Computed values

the gas-phase reaction Ga(Me-amd) + H2O → Ga(OH) + HMe-amd, Me-amd: N,N'-dimethylacetamidinato by CCSD(T)//PBE0-D3(BJ) (remark: not checked against measurements) → reaction enthalpy at 298 K -4.5 kJ/mol
gas-phase reaction SnH3(OiPr) → SnH3(OH) + propene by CCSD(T)//PBE0-D3(BJ) (remark: not checked against measurements) → reaction enthalpy at 298 K 57.5 kJ/mol
the gas-phase reaction HfCpCl3 + Si(OH)3(Si(OH)3) → Hf(Si(OH)3)CpCl2 + SiCl(OH)3, second reactant: a molecular model of an oxygen vacancy, which is an Si-Si bond; surface modeled: silica by r²SCAN-D4//ωB97X-D3(BJ) (remark: not checked against measurements) → reaction enthalpy at 298 K 78.9 kJ/mol
gas-phase reaction AlH(CH3)2 → AlH(CH2) + CH4 by PBE0-D3(BJ) (remark: not checked against measurements) → reaction enthalpy at 298 K 266.6 kJ/mol, reaction entropy at 298 K and 1 bar 121 J/(mol K)
gas-phase reaction SnH2 → Sn + H2 by ωB97M-V//PBE0-D3(BJ) (remark: not checked against measurements; spin-orbit coupling is treated only roughly) → reaction enthalpy at 298 K 60.1 kJ/mol, Gibbs energy of reaction at 298 K and 1 bar 39 kJ/mol, Gibbs energy of reaction at 500 K and 1 bar 25 kJ/mol, Gibbs energy of reaction at 700 K and 1 bar 9 kJ/mol
gas-phase reaction SnMe(NMe2)3 + HF → SnF(NMe2)3 + CH4 by PBE0-D3(BJ) (remark: not checked against measurements) → reaction enthalpy at 298 K -79.2 kJ/mol, reaction entropy at 298 K and 1 bar -3 J/(mol K)
the gas-phase reaction BH3 + NH3 → BH2(NH2) + H2 by r²SCAN-D4//PBE0-D3(BJ) (remark: not checked against measurements) → reaction enthalpy at 298 K -145.2 kJ/mol
homogeneous gas reaction MoO2Cl2 + H2 → Mo(OH)2Cl2 (addition route) by r²SCAN-D4//ωB97X-D3(BJ) (remark: not checked against measurements) → reaction enthalpy at 298 K 56.9 kJ/mol
the gas-phase ligand exchange MoCl4 + AlI3 → MoCl3I + AlClI2 by r²SCAN-D4//ωB97X-D3(BJ) (remark: not checked against measurements) → reaction enthalpy at 298 K -18.6 kJ/mol
gas-phase reaction SiH3I → SiH3 + I by PBE0-D3(BJ) (remark: not checked against measurements) → reaction enthalpy at 298 K 301.0 kJ/mol, reaction entropy at 298 K and 1 bar 127 J/(mol K)
the gas-phase reaction Hf(vinyl)(NMe2)3 → HfH(NMe2)3 + C2H2 by r²SCAN-D4//PBE0-D3(BJ) (remark: not checked against measurements) → reaction enthalpy at 298 K 192.4 kJ/mol
gas-phase reaction SnI4 + H2S → SnI3(SH) + HI by ωB97M-V//PBE0-D3(BJ) (remark: not checked against measurements) → reaction enthalpy at 298 K 45.3 kJ/mol, Gibbs energy of reaction at 298 K and 1 bar 38 kJ/mol, Gibbs energy of reaction at 500 K and 1 bar 33 kJ/mol, Gibbs energy of reaction at 700 K and 1 bar 27 kJ/mol
gas-phase SiH2Cl2 activation by Co(CH2CHCH2)(CO)2 through oxidative addition to yield CoH(CH2CHCH2)(SiHCl2)(CO)2 by PW6B95-D3(BJ)//ωB97X-D3(BJ) (remark: the same calculation in ωB97M-V missed its lab check on transition metals' reaction enthalpies; a species has a lower, rearranged form; the bond is only partly broken in the product) → reaction enthalpy at 298 K -38.5 kJ/mol
gas-phase abstraction Ir(MeCp)(cod) + OH → Ir(cyclo[C(CH2)CHCHCHCH])(cod) + H2O, cod: 1,5-cyclooctadiene by PBE0-D3(BJ)//ωB97X-D3(BJ) (remark: the same calculation in ωB97M-V missed its lab check on transition metals' reaction enthalpies) → reaction enthalpy at 298 K -109.3 kJ/mol
gas-phase reaction MoOCl4 + SiH3OH → MoO(OSiH3)Cl3 + HCl, second reactant: a molecular model of a lone silanol, in its smallest model; surface modeled: silica by PW6B95-D3(BJ)//ωB97X-D3(BJ) (remark: not checked against measurements) → reaction enthalpy at 298 K -18.9 kJ/mol
gas-phase reaction Al(OtBu)3 + NH3 → Al(NH2)(OtBu)2 + tBuOH by ωB97M-V//PBE0-D3(BJ) (remark: not checked against measurements) → reaction enthalpy at 298 K 50.9 kJ/mol, Gibbs energy of reaction at 298 K and 1 bar 37 kJ/mol, Gibbs energy of reaction at 500 K and 1 bar 24 kJ/mol, Gibbs energy of reaction at 700 K and 1 bar 11 kJ/mol